Relaxed structures from a DFT study of these cases:
- a Si dangling bond (backed by three N) with Sb in place of the Si near the interface of Si3N4 on the polar faces of Al0.25Ga0.75N
- a Si dangling bond (backed by three N) near the interface of Si3N4 on the polar faces of Al0.25Ga0.75N

They can include metastable forms and reference structures, such as a clean host or a free molecule. Learned potentials proposed many of the starting structures, and made any amorphous part.

A periodic cell (Al20Ga55H20N146SbSi49, charge -3, net moment 1 μB), relaxed in HSE06:
291
Lattice="11.4786 0 0 -0.4415 11.4701 0 -0.3003 -0.2072 23.7841" pbc="T T T"
H 7.381 10.239 0.009
N 10.201 1.177 0.444
N 0.079 6.62 0.563
N 9.188 4.402 0.707
N 4.319 11.052 0.741
N 3.845 2.701 0.799
N 0.764 3.511 0.822
N 6.086 5.017 0.839
N 2.14 8.885 0.843
N 10.579 9.66 0.839
N 6.996 1.98 0.852
N 8.308 7.348 0.948
N 5.253 8.027 0.927
N 1.646 0.398 0.959
N 3.118 5.79 0.98
N 7.483 10.402 1.001
Ga 8.759 2.474 1.225
Al 0.409 1.662 1.323
Ga 10.159 7.836 1.333
Al 9.263 10.95 1.302
Ga 6.547 0.253 1.377
Ga 3.383 0.879 1.391
Ga 5.68 3.173 1.407
Ga 2.592 4.067 1.435
Ga 10.973 4.86 1.397
Ga 1.808 7.039 1.384
Al 0.848 10.169 1.409
Ga 7.841 5.545 1.474
Al 4.774 6.26 1.478
Ga 6.995 8.623 1.549
Ga 3.914 9.326 1.486
N 9.236 10.927 3.229
N 0.364 1.743 3.252
N 8.804 2.505 3.252
N 10.976 4.832 3.314
N 10.108 7.824 3.299
N 0.871 10.057 3.322
N 6.533 0.185 3.351
N 3.505 0.942 3.358
N 5.66 3.309 3.373
N 2.583 4.038 3.395
N 7.832 5.532 3.395
N 4.831 6.32 3.396
N 1.746 7.101 3.381
N 3.905 9.309 3.417
N 6.953 8.6 3.458
Ga 1.697 0.435 3.885
Ga 10.106 1.231 3.928
Ga 7.007 1.995 3.903
Al 3.047 5.811 3.916
Ga 10.552 9.636 3.92
Ga 3.906 2.736 3.982
Ga 0.811 3.503 3.954
Ga 9.215 4.268 3.953
Al 6.092 5.039 3.982
Ga -0.025 6.593 3.989
Ga 8.338 7.33 3.982
Al 5.22 8.071 4.017
Al 2.149 8.842 3.992
Ga 7.461 10.428 3.959
Ga 4.355 11.135 4.018
N 3.004 5.827 5.848
N 1.703 0.449 5.872
N 10.105 1.214 5.887
N 6.991 1.944 5.893
N 3.897 2.736 5.928
N 0.782 3.529 5.915
N 9.26 4.288 5.907
N 6.11 5.03 5.868
N -0.022 6.544 5.942
N 8.337 7.35 5.92
N 5.194 8.12 5.896
N 2.172 8.84 5.895
N 10.542 9.638 5.876
N 7.426 10.446 5.917
N 4.373 11.118 5.977
Al 6.551 0.204 6.523
Ga 0.392 1.721 6.546
Ga 8.765 2.482 6.502
Ga 5.672 3.242 6.526
Ga 2.573 4.036 6.518
Al 10.991 4.787 6.517
Ga 7.879 5.544 6.495
Ga 4.777 6.308 6.512
Al 1.729 7.082 6.484
Ga 10.119 7.861 6.525
Ga 6.98 8.637 6.501
Al 3.898 9.357 6.518
Ga 0.837 10.139 6.536
Ga 9.216 10.905 6.535
Ga 3.456 0.951 6.556
N 6.535 0.209 8.43
N 8.757 2.49 8.45
N 10.998 4.778 8.414
N 7.825 5.541 8.433
N 1.734 7.087 8.376
N 6.943 8.619 8.447
N 3.923 9.322 8.409
N 3.424 0.993 8.524
N 0.42 1.687 8.521
N 5.628 3.276 8.489
N 2.615 3.997 8.482
N 4.827 6.307 8.474
N 10.109 7.899 8.466
N 0.851 10.183 8.511
N 9.211 10.903 8.49
Ga 9.203 4.299 9.017
Al 6.105 5.023 9.049
Ga -0.034 6.593 9.011
Ga 8.315 7.351 9.003
Al 5.221 8.082 9.024
Ga 10.09 1.223 9.101
Ga 6.98 1.991 9.085
Al 3.898 2.748 9.105
Ga 0.847 3.5 9.125
Ga 3.023 5.803 9.089
Ga 2.154 8.851 9.106
Ga 7.427 10.403 9.084
Ga 4.312 11.126 9.062
Al 1.718 0.443 9.162
Ga 10.563 9.684 9.185
N 9.2 4.307 10.941
N 6.125 4.994 10.942
N -0.011 6.632 10.932
N 8.342 7.375 10.909
N 5.204 8.077 10.909
N 10.067 1.285 11.045
N 3.901 2.76 11.006
N 2.963 5.831 11.036
N 7.424 10.409 11.049
N 4.261 11.04 11.003
N 1.682 0.442 11.08
N 7.034 1.979 11.055
N 0.822 3.483 11.12
N 2.18 8.803 11.075
N 10.56 9.748 11.203
Ga 10.978 4.857 11.512
Ga 6.979 8.588 11.549
Ga 6.459 0.169 11.594
Al 0.351 1.696 11.641
Al 8.786 2.571 11.561
Ga 5.666 3.225 11.637
Ga 7.862 5.614 11.567
Ga 4.78 6.265 11.557
Ga 10.102 7.892 11.581
Al 3.926 9.259 11.603
Ga 3.465 0.958 11.707
Al 1.67 7.069 11.668
Ga 2.596 4.049 11.793
Ga 9.132 11.016 11.762
Ga 0.937 10.111 11.877
H 0.249 1.507 13.22
H 3.649 1.108 13.284
N 6.081 0.056 13.424
N 8.942 2.937 13.359
N 10.817 5.191 13.432
N 6.965 8.25 13.423
N 8.09 5.761 13.473
N 4.992 6.098 13.454
N 1.389 7.164 13.528
N 9.992 7.799 13.464
N 4.053 8.689 13.55
N 5.549 3.147 13.741
N 2.913 4.281 13.674
N 9.009 0.008 13.813
N 1.562 9.84 13.828
H -0.011 4.525 13.878
Si 9.172 4.558 13.892
H 6.514 3.412 13.961
Si 8.395 7.41 13.983
Si 5.482 7.606 14.043
H 4.261 9.617 13.95
Si -0.213 6.839 14.105
Si 4.513 4.655 14.223
H 0.439 2.64 14.332
Si 2.371 8.351 14.313
H 9.304 10.99 14.372
Si 5.604 1.368 14.486
Si 6.941 11.214 14.487
Si 8.838 1.733 14.561
N 0.541 3.38 15.032
N 7.261 1.407 15.146
Si 0.903 10.62 15.135
Si 2.153 3.904 15.159
N 1.538 0.822 15.405
N 9.234 4.322 15.545
N 10.68 10.677 15.546
N 10.091 1.839 15.748
N 3.366 2.757 15.726
N 8.467 7.902 15.66
N 6.547 10.175 15.743
N 4.651 0.476 15.774
N -0.39 6.809 15.841
N 5.692 7.654 15.752
N 4.644 4.855 15.941
Si 10.597 3.452 16.048
N 2.786 8.043 15.987
Si -0.097 0.836 16.14
H 9.102 5.131 16.135
Si 3.03 1.2 16.185
N 1.873 5.231 16.302
Si 7.043 8.619 16.278
Si 9.803 7.622 16.728
Si 4.356 7.92 16.736
N 1.283 10.048 16.769
Si 5.257 10.852 16.781
Si 4.543 3.358 16.862
H 6.463 2.116 16.977
Si 0.393 5.746 17.045
Si 3.379 5.394 17.066
Si -0.37 10.249 17.183
N 4.224 9.56 17.346
N 10.972 4.202 17.506
Si 2.495 9.152 17.452
N 5.683 2.355 17.59
N 2.628 1.397 17.831
Sb 7.351 5.686 17.79
N 9.307 6.459 17.833
N 10.292 8.954 17.784
N -0.166 0.39 17.862
N 3.985 6.71 17.926
N 6.829 0.055 18.006
N 7.155 8.774 17.979
N 3.528 4.035 18.084
H 2.1 0.656 18.263
N 0.446 6.751 18.465
Si 7.362 10.317 18.747
Si 2.754 2.765 18.872
Si 5.948 1.194 19.024
N 9.504 2.256 19.04
Si 9.888 3.941 18.962
Si 10.334 6.488 19.206
N 2.072 8.83 19.164
Si 10.306 0.748 19.272
N 8.281 4.619 19.35
N 8.972 10.709 19.339
H 8.542 2.252 19.418
Si 6.59 7.866 19.491
Si 10.079 9.322 19.49
Si 4.222 6.296 19.655
N 4.939 -0.172 19.76
N 1.333 3.05 19.828
Si 1.494 7.27 19.761
N 3.91 2.348 20.037
N 10.852 4.992 19.955
N 4.895 7.898 20.046
N 5.442 4.976 20.092
N 2.484 5.881 20.073
N 9.753 7.803 20.149
N 6.686 9.642 20.171
N 6.527 2.185 20.26
N 2.172 0.328 20.354
Si 1.074 4.675 20.43
N -0.024 9.896 20.421
Si 1.74 10.059 20.423
Si 7.17 5.234 20.509
Si 3.826 0.745 20.616
Si 5.254 3.247 20.604
Si 4.838 9.65 20.608
N 7.337 6.921 20.769
Si 1.149 1.607 20.892
H -0.385 10.706 20.94
N 11 0.967 20.987
N 0.652 7.391 21.405
H 0.111 8.254 21.37
Si 8.731 7.538 21.511
N 3.139 9.81 21.524
H 7.604 1.039 21.56
Si 7.297 10.168 21.738
N 8.34 0.392 21.909
N 7.333 4.525 22.133
N 0.777 4.838 22.167
N 5.552 10.115 22.227
N 4.068 0.886 22.314
Si 9.788 1.286 22.339
N 4.684 3.532 22.276
N 9.584 6.103 22.309
N 8.424 9.016 22.289
N 1.692 2.302 22.386
N 10.1 3.067 22.396
H 5.277 6.108 22.511
Si -0.143 6.252 22.505
Si 8.965 4.463 22.725
Si 3.487 2.394 22.839
Si 4.059 10.773 22.753
Si 0.382 3.352 22.874
Si 5.734 4.75 22.871
H 1.913 8.666 23.606
H 10.151 9.438 23.601
H 7.933 7.232 23.721
H 4.983 7.861 23.691
